DFT results

## vysotskite (PdS)
r2SCAN+rVV10 results
crystal density: 6.69 g/cm^3
signed distance to the hull of all other phases (positive above): -128 meV per atom
cohesive energy per atom: 4.23 eV/atom
observed: density = 6.6 g/cm³ (B34), cohesive energy = 3.8 eV per atom

## MnSO3F2 (space group Cc)
PBEsol+U+V (U and V by linear response) results
largest atomic magnetic moment from PBEsol+U+V: 4.08 μ_B

## pyrite-type NiSe2 (space group Pa-3)
DFT-PBE results
magnetic moment per atom: 0.0 μ_B/atom

## LiBS2 (space group I-42d)
DFT (r2SCAN) results
calculated min. direct gap: 2.82 eV